LAK ΔSCF on r2SCAN geometries run on amorphous InGaZnO4 of low density (4.75 g/cm³), In atom (with a share of the trapped electrons; neighbours O at 2.14, 2.16, 2.45 and 2.48 Å; nearest metal In at 2.97 Å; 2.95 Å from the defect) at interstitial H (charge -1; as a hydroxyl; nearest metals Zn at 2.5 Å, In at 2.8 Å, Ga at 2.9 Å, In at 2.9 Å and Ga at 3.5 Å) (remark: not checked against measurements; a learned potential made the glass; it may ionize in a larger cell; metals trap two of the electrons, and in HSE06 such forms are almost never as stable as charge +1; includes a lasting rearrangement of the glass; without the cell's charged background, about 0.2 eV higher per unit of positive charge) finished: In 3d BE shift vs. mean In BE of the defect-free film = -0.63 eV